First-principles data

We ran PET-OMat-S (machine-learned potential) on zinc-blende SiC and found that its relative total energy (R3m phase taken as zero) is -4.63 meV per atom.